Simulation summary

| Formula | System | Method | Remark | Result |
|---|---|---|---|---|
| (001)-stacked superlattice of perovskite-structured SrTiO3 and SrHfO3 | monoclinic Pc, 1:3 cation planes per period, zero-stress geometry | PBEsol | not checked against measurements | lowest optical phonon frequency ω(Γ) for the 80-atom cell with no LO-TO correction 56 cm⁻¹; highest optical phonon frequency at q = 0 (80-atom cell, no non-analytical correction) 822 cm⁻¹ |
| perovskite BaTiO3 with 1 Ca for Ba and 1 Hf for Ti in 8 formula units | one quasi-random cell, stress-free, space group R3m | PBEsol | not checked against measurements | lowest optical phonon frequency ω(Γ) for the 40-atom cell with no LO-TO correction 60 cm⁻¹; highest optical phonon frequency at q = 0 (40-atom cell, no non-analytical correction) 804 cm⁻¹ |
| Si-alloyed BaZrO3 perovskite with 1 Si on the Zr sublattice per 8 formula units | cell and ions fully relaxed at 0 GPa, P1 | PBEsol | not checked against measurements; its symmetry isn't settled | lowest optical phonon frequency ω(Γ) for the 40-atom cell with no LO-TO correction 24 cm⁻¹; highest optical phonon frequency at q = 0 (40-atom cell, no non-analytical correction) 815 cm⁻¹ |
| Ca-alloyed SrTiO3 perovskite with 4 Ca on the Sr sublattice per 8 formula units | single quasi-random structure, (111) layer under +2% equibiaxial strain, sp. gr. P1 | PBEsol | not checked against measurements | lowest optical phonon frequency ω(Γ) for the 40-atom cell with no LO-TO correction 38 cm⁻¹; highest optical phonon frequency at q = 0 (40-atom cell, no non-analytical correction) 794 cm⁻¹ |
| Ba-alloyed SrTiO3 perovskite with 4 Ba on the Sr sublattice per 8 formula units | one quasi-random cell, (110) film clamped to the lattice of SrRuO3, space group Cc | PBEsol | not checked against measurements; functionals give different space groups; for one orientation of the dopants | lowest optical phonon frequency ω(Γ) for the 40-atom cell with no LO-TO correction 66 cm⁻¹; highest optical phonon frequency at q = 0 (40-atom cell, no non-analytical correction) 810 cm⁻¹ |
| (110)-stacked superlattice of perovskite-structured SrTiO3 and SrHfO3 | P21 phase, 3/1 stacking of cation planes, no applied stress | PBEsol | not checked against measurements | lowest optical phonon frequency ω(Γ) for the 80-atom cell with no LO-TO correction 36 cm⁻¹; highest optical phonon frequency at q = 0 (80-atom cell, no non-analytical correction) 858 cm⁻¹ |
| perovskite NaTaO3 | (110) film at +2% biaxial strain, space group Pna21 | PBEsol | not checked against measurements | lowest optical phonon frequency ω(Γ) for the 20-atom cell with no LO-TO correction 62 cm⁻¹; highest optical phonon frequency at q = 0 (20-atom cell, no non-analytical correction) 922 cm⁻¹ |